Cl diffusion along the (11-21)[1-100] symmetric tilt grain boundary in hcp Ru was studied in RPBE (remark: the same calculation in r2SCAN missed its lab check), where its Cl_Ru–V_Ru pair migration barrier along [11̄00] equals 2.10 eV, its Cl_Ru–V_Ru pair migration barrier along [112̄6̄] equals 2.24 eV, its diffusion barrier of the Cl interstitial or interstitialcy along [11̄00] equals 0.81 eV and its diffusion barrier of the Cl interstitial or interstitialcy along [112̄6̄] equals 0.92 eV.